DFT results

Formula; Space group; Case; Method; Remark; Result
the reaction CH3CH2CH2CH* → CH3CH2CH2C* + H* on Al/Ir-terminated IrAl(110); -; -; harmonic transition-state theory on r2SCAN+rVV10//rev-vdW-DF2; the same calculation in rev-vdW-DF2 missed its lab check on barriers; "log10 k_fwd (s⁻¹) at 200 °C 7.7; log10 k_fwd (s⁻¹) at 300 °C 8.7; log10 k_fwd (s⁻¹) at 400 °C 9.4; log10 of the backward rate constant in site⁻¹ s⁻¹ at 300 °C and unit coverages 1.8"
first transition state in the aqueous cleavage of the Si-O bond of Si(OH)F2-OH by OH⁻; -; "3 further explicit waters, etchant at 1 mol/L, associative path; at this point: Si-O forms and H transfer"; ωB97M-V/SMD//B3LYP-D4; -; "Wiberg bond index of the Si–O bond to the leaving group 0.79; IAO partial charge of the central Si 1.99 e; IAO partial charge of the leaving oxygen atom -0.94 e; Si-O Wiberg bond order (forming bond) 0.22"
Pd2Al3; No. 164; randomly distributed Pd vacancies, 15% of Pd sites, equivalent to 6.0 per 100 total lattice sites; PBEsol; -; "d_min(Pd–Pd) 2.82 Å; smallest separation between any palladium atom and its nearest aluminum neighbour 2.45 Å; d_min(Al–Al) 2.64 Å"
amorphous MoO3 slab with a surface OH density of 4.1 per nm², modeling the native oxide on molybdenum; -; "reaction AcOH → OAc* + H* (by O-H scission; AcOH = acetic acid), surface cell area 1.46 nm², p = 10 Pa"; transition-state theory on optB88-vdW//r2SCAN+rVV10; "r2SCAN+rVV10 missed its lab check on sticking probabilities; a lower path may exist; one patch of a glass that a learned potential made; the product can fall back, so it assumes a further step that takes 1 s; with estimated vibrations"; "log10 of the net turnover frequency in s⁻¹ at 150 °C, neglecting competing reactions -7.7; log10 of the net turnover frequency in s⁻¹ at 250 °C, neglecting competing reactions -8.8; log10 of the net turnover frequency in s⁻¹ at 350 °C, neglecting competing reactions -9.7; log10 of the net turnover frequency in s⁻¹ at 450 °C, neglecting competing reactions -10.3"
Ge(100)-(2×1), with one Cl on each dimer atom; -; "etch step Cl2(g) → Cl (on its neighbour Ge) + Cl (on the site's own Ge), with the surface's Ge-Ge (the named bond) parted (the first reaction of Cl2 near the Ge-Ge back bond of (*Ge)2GeCl2; once the site has reacted with 1 Cl2), 1.28 nm² cell"; rev-vdW-DF2//r2SCAN+rVV10; "not checked against measurements; includes the strain of a crowded layer"; "reactant adsorption energy before reaction (negative means binding) -0.19 eV; product energy with respect to the separated reactants -2.01 eV"
bare Cu(111); -; "reaction Hf(NMe2)4 → C8H23HfN4* + H* (by C-H scission; Hf(NMe2)4 = tetrakis(dimethylamido)hafnium) at a full inhibitor layer of iodoethane (bound by EtI → C2H5* + I*; 2.7 per nm²), less one molecule per cell,, 1.48 nm² cell"; optB88-vdW//r2SCAN+rVV10; "not checked against measurements; an unconfirmed saddle"; "ETS relative to the separated reactants -0.45 eV; activation energy from the adsorbed state 0.77 eV"
single Ag adatom on the Pd(100) surface; -; -; r2SCAN+rVV10; "this method missed its lab check on metal adatoms; the slab's magnetism may be an artefact"; adsorption energy referenced to the isolated gas-phase atom (negative if bound) -3.121 eV
AlN; -; H_{i}-H_{i}, charge 0, atom: Al with 1 H at 1.85 Å and 4 N at 1.88 to 1.93 Å, 1.8 Å from the defect; r2SCAN; -; "ground-state partial charge on aluminum from Bader analysis 2.40 e; Al Bader charge variation ΔQ with respect to the perfect lattice 0.00 e"
clean Si(100)-p(2×2) surface with asymmetric dimers; -; C atom (bonded to O and S, and to Si of the surface) of intact adsorbed COS, adsorbed at an areal density of 0.85/nm²; PBEsol ΔSCF on r2SCAN+rVV10 geometries; "its lab check passed, but had no case like this; partly dissociated, with a bond stretched by over 18%; less sure, as electrons probably drifted into a level that the hole pulls down"; binding energy Eb of the carbon 1s level with respect to the vacuum level of the surface without adsorbates (calibrated to one measured line) 291.33 eV
gas-phase reaction [LaMe3]2 → 2 LaMe3; -; -; PBE0-D3(BJ); not checked against measurements; "enthalpy change of dissociation at 298 K 220.9 kJ/mol; molar reaction entropy Δ_rS_m at 298 K and 1 bar 191 J/(mol K)"
Cl atom elimination upon electron attachment to isolated YCl3(OH2) yielding YCl2(OH2)⁻ as fragments held weakly together; -; -; r2SCAN-D4//ωB97X-D3(BJ); not checked against measurements; Eth (thermochemical, 0 K) 4.99 eV
monoclinic HfO2; P21/c; Sn on Hf's site, neutral; PBEsol; -; "Sn–O distance (5th nearest O atom) 2.15 Å; bond-stretching force constant k between Sn and its 5th closest O atom 3.5 eV/Å²; Sn–O distance (6th nearest O atom) 2.19 Å; bond-stretching force constant k between Sn and its 6th closest O atom 1.5 eV/Å²; Sn–O distance (7th nearest O atom) 2.32 Å; bond-stretching force constant k between Sn and its 7th closest O atom -0.7 eV/Å²"
clean Si0.75Ge0.25(001)-2×1; -; reaction SiH4(g) → SiH3* + H* (dissociative adsorption) at the two atoms of one dimer (bare Si and bare Si), 2.41 nm² cell; r2SCAN+rVV10; one random arrangement of the alloy; "transition-state interatomic distance of the Si–Si bond made in the reaction 2.79 Å; transition-state interatomic distance of the H–Si bond made in the reaction 1.61 Å; R(Si-H) in the transition-state geometry, bond broken 1.71 Å; lower-bound estimate of the transition structure's imaginary frequency 173 cm-1"
gas-phase dissociative electron attachment e⁻ + SnCl3(OPh) → SnCl2(OPh) + Cl⁻; -; -; ωB97M-V//ωB97X-D3(BJ); not checked against measurements; Eth (thermochemical, 0 K) -0.27 eV
reaction hfac* → CHC(CF3)O* + CF3CO* on Ru(0001); -; hfac: hexafluoroacetylacetonate; harmonic transition-state theory on rev-vdW-DF2; this method missed its lab check on barriers; "log10 k_fwd (s⁻¹) at 200 °C 6.6; log10 k_fwd (s⁻¹) at 300 °C 7.8; log10 k_fwd (s⁻¹) at 400 °C 8.7; log10 of the backward rate constant in site⁻¹ s⁻¹ at 300 °C and unit coverages 6.4"
amorphous In-Ga-Zn-O (In:Ga:Zn = 2:1:1); -; "Ga atom (bonded to 4 O; 3.08 Å from the defect) at interstitial H (charge +1; as a hydroxyl; nearest metals In at 2.6 Å, In at 2.8 Å, In at 2.8 Å, In at 3.0 Å and Ga at 3.1 Å)"; HSE06 on r2SCAN geometries; "such values missed their lab check; a learned potential made the glass"; C_Q (e²qQ/h) of ⁷¹Ga 21.1 MHz
cleavage of the Si–Br bond by water, assisted by HF, in the SiH2(SiH3)–Br cluster model of halogen-etched silicon in aqueous solution; -; microsolvated by 3 extra waters, 1 mol/L etchant, associative route; r2SCAN-D4/SMD//B3LYP-D4; "this method missed its lab check; rough, as its top isn't a saddle"; "activation free energy at 25 °C (largest rise from the reactants or any earlier minimum, on or off the pathway) 43.0 kJ/mol; log10(k_Eyring/s⁻¹) per bond at 25 °C with 1 mol/L etchant 5.3"
4H-SiC; No. 186; Ni_{Si}, 4H polytype, charge -1, spin 3/2, on the hexagonal site of Si, about C3v symmetry, nucleus: C with 4 Si at 1.88 to 1.90 Å, 4.77 Å from the atom with the most spin, mean of 3 alike; HSE06; -; "principal ¹³C hyperfine coupling constant of smallest magnitude 1.95 MHz; ¹³C hyperfine principal value A2 (intermediate in magnitude) 1.96 MHz; ¹³C hyperfine tensor eigenvalue with the largest absolute value 3.42 MHz; core-polarization contribution to the ¹³C isotropic hyperfine coupling constant -0.33 MHz"
amorphous In-Zn oxide (In:Zn = 1:3); -; "Zn atom (neighbours O at 1.94, 1.98 and 2.01 Å; H at 1.64 Å; nearest metal Zn at 2.90 Å; 1.64 Å from the defect) at an O vacancy holding one H (charge +1; as H on metal; the missing O was bonded to 2 In and 1 Zn; nearest metals Zn at 1.8 Å, In at 2.1 Å, Zn at 2.7 Å, In at 2.7 Å and Zn at 2.9 Å)"; r2SCAN; "not checked against measurements; a learned potential made the glass; includes a lasting rearrangement of the glass; without the cell's charged background, about 0.2 eV higher per unit of positive charge; with the core hole its sign may differ"; "Zn 1s BE shift (initial state only) vs. mean Zn BE of the defect-free film 0.52 eV; Zn 1s BE shift (initial state only, same atom, defective minus pristine) 0.95 eV"
Pca21-phase ZrO2 in which Si fills adjacent cation planes normal to b in turn, on 6.25% of the cation sites; -; zero stress, Zr30Si2O64 supercell, lowest-energy unconstrained polarization switching path found for 32 formula units; HSE06 on r2SCAN+rVV10 geometries; -; calculated energy gap (at the transition state) 5.52 eV
8-formula-unit perovskite SrTiO3 cell containing 1 Mg and 2 Ta in place of Ti atoms; -; most favorable arrangement found, cell and ions relaxed, space group P1, pseudo-cubic axes with a ≤ b ≤ c, monodomain fixed-strain response at 0 K; r2SCAN+rVV10 with PBEsol's Born charges and ε∞; "this method missed its lab check; a very soft mode makes the permittivity uncertain along one axis; the cell is polar, so this may be a frozen ferroelectric's response; its symmetry isn't settled; omits the quantum motion that keeps real SrTiO3 non-polar"; "smallest eigenvalue of the static dielectric tensor 56.1; middle eigenvalue of ε_static 338; static relative permittivity εr (maximum principal value) 397"
hydroxylated α-Al2O3(0001), with 5.1 terminal OH and 5.1 bridging OH per nm²; -; reaction O-H* + Hf(NEtMe)4 → O-Hf(NEtMe)3* + HNEtMe (first ligand exchange), 1.37 nm² simulation cell; RPBE//r2SCAN+rVV10; "r2SCAN+rVV10 missed its lab check on barriers; no saddle was found; the barrier from the intact adsorbed state is unknown"; overall energy barrier including desorption (largest rise from any state to a later one) 0.33 eV
Al on Hf's site in a stack of monoclinic HfO2(001) between TiN(111) electrodes; -; 3.1 Å from the electrode's outer plane at interface 1, in the monoclinic HfO2, at a site bonded to 6 O, 6.3×10¹³ per cm²; LAK; one site in one model; "change in the electrode's Bader electron count caused by the defect -0.22; Bader charge of the Al atom 2.60 e"
Ru(dmbd)(CO)3 adsorbed on Ru/Si-terminated CsCl-type RuSi(110) precovered with 1.2 dmbd per nm²; -; 1.7 nm² cell, dmbd: 2,3-dimethylbutadiene; rev-vdW-DF2; -; "maximum Ru-C bond length within the adsorbate 2.23 Å; longest C–C bond in the adsorbed species 1.50 Å; r(C–O) within the adsorbate 1.16 Å"
InGaZnO4 (amorphous, quench rate = 270 K/ps); -; "Ga atom (bonded to 5 O; 3.56 Å from the defect) at an O vacancy holding one H (charge +1; as H on metal; the missing O was bonded to 2 In and 2 Zn; nearest metals Zn at 1.7 Å, Zn at 2.0 Å, In at 2.1 Å, In at 3.0 Å and In at 3.5 Å)"; LAK on r2SCAN geometries; "such values missed their lab check; a learned potential made the glass"; C_Q (e²qQ/h) of ⁷¹Ga 22.7 MHz
polar orthorhombic (Pca21) HfO2 with La on 6.25% of the cation sites and compensating vacancies on 1.56% of the O sites; -; (001) film at -3% biaxial strain, one quasi-random Hf30La2O63 cell; LDA; not checked against measurements; "mean static dielectric constant at fixed strain 21.1; static dielectric constant normal to the film at fixed strain 23.2; mean high-frequency relative permittivity 5.19; low-frequency dielectric constant along [100], the long axis, at constant strain 18.4; static dielectric constant along b at fixed strain 21.6; static dielectric constant parallel to the polarization axis c at constant strain 23.2"
Mg and Si co-doped wurtzite Al0.67Sc0.33N (4.17% and 4.17% of cation sites, respectively); -; no applied stress, one SQS realization with cell contents Al28Sc16Si2Mg2N48; r2SCAN+rVV10; -; "effective coordination number around Mg 4.0; average length of bonds to Mg 2.052 Å; effective coordination number around N 3.7; average length of bonds to N 1.940 Å"
gaseous Si(iPr)Cl2⁻; -; singlet, anion of: dichloro(isopropyl)silicon; ωB97X-D3(BJ); -; zero-point vibrational energy 2.622 eV
CH3CCH adsorbed on Si/Ti-terminated C54-TiSi2(131) (axes a < b < c); -; -; detailed balance with unit sticking on r2SCAN+rVV10//rev-vdW-DF2; the same calculation in rev-vdW-DF2 missed its lab check on binding energies; "log10 k_des (s⁻¹) at 200 °C -13.2; log10 k_des (s⁻¹) at 300 °C -7.8; log10 k_des (s⁻¹) at 400 °C -4.0"
polar orthorhombic Hf0.5Zr0.5O2 (space group 29) with a cation-site Ge fraction of 6.25%; -; (111) epitaxial film, biaxial strain of +2%, alloy modelled by one Hf15Zr15Ge2O64 SQS, spatially uniform switching where the spacer layers turn polar and the polar layers turn into spacers; PBEsol; not checked against measurements; "reaction energy of polarization switching, E_final − E_initial, without dopant rearrangement 0.5 meV per formula unit; c-axis spontaneous polarization, half the polarization change on switching 38.3 μC cm⁻²"
polar orthorhombic (Pca21) HfO2 with Y on 3.12% of the cation sites and Ta on 3.12% of the cation sites; -; σ = 0, one Hf30YTaO64 SQS supercell, coherent polarization reversal with polar/spacer layer exchange; r2SCAN+rVV10; -; "anion switching displacement relative to the cations (mean) 0.572 Å; effective charge of an anion over its travel -1.95 e"
isolated Cu adatom on Mo(110) whose top layer contains W at a fraction of 1/4; -; -; PBEsol; "not checked against measurements; the added element's arrangement is assumed"; minimum activation energy for surface diffusion by hopping 0.336 eV